Computed values

Calculations on NpI$_{3}$ (neptunium(III) iodide) (P6$_{3}$/m, No. 176) with DFT-r2SCAN (remark: not the ground state; doubtful) yield a bulk modulus of 20 GPa.